Calculated properties

HfNbAg in I4mm by DFT (PBEsol) => frequency of the lowest Γ-point optical mode (negative values denote imaginary frequencies) 86.17 cm⁻¹